At the hybrid DFT (HSE06) level, CsCrSe2 [R3m] shows an a of 3.887 Å, a c lattice constant of 24.19 Å, a density of 5.397 g cm⁻³, an average nearest-neighbor distance of 2.824 Å and an average bond length from Cs to its 6 closest atoms of 3.525 Å.

At the DFT (r2SCAN) level, intermetallic Ti9InAl2 [P4/mmm, #123] shows an a of 4.080 Å and a c lattice constant of 12.24 Å.

At the DFT (r2SCAN) level, As substituting for S (site 3 of 4) in Cd5HgS4Te2 [P1, #1] (1 out of 16) shows an a of 4.296 Å, a b-axis lattice constant of 7.526 Å, a c lattice constant of 11.45 Å, an average bond length at the dopant site (4 nearest neighbors) of 2.576 Å and a relative variation of the volume per atom of 0.227 %.

At the DFT (PBEsol) level, Er substituting for Ir in arsenopyrite-type IrN2 (1 out of 12) shows an a of 4.859 Å, a b-axis lattice constant of 4.911 Å, a c lattice constant of 4.888 Å, an average bond length at the dopant site (6 nearest neighbors) of 2.235 Å and a relative variation of the volume per atom of 2.542 %.